When SnCuP (space group P-62m) is calculated with r2SCAN meta-GGA, the cell volume per atom is 17.9 Å3/atom.

We ran HSE06 hybrid DFT on SnCaSr2Te3Se (space group #6) (remark: doubtful: it includes the strain energy of another functional's geometry) and found that its enthalpy of mixing ΔH_mix from the P2/m end members Sr2CaSnTe4 and Sr2CaSnSe4 is 11.33 meV atom⁻¹.